{"formula": "Si-centred dangling bond with mixed Si₂O back-bonding near SiO2 on Si-strained Si0.75Ge0.25(001)", "case": "0.7 Å into the Si0.75Ge0.25 from interface 2, total charge +1, reaction: Si-F → bare Si + F in a nearby bond", "xc": "HSE06", "remark": "one path at one site in one model; not checked against measurements", "energy of the final state relative to the neutral passivated site alone and a hole at the valence-band edge of Si0.75Ge0.25 [eV]": 1.79}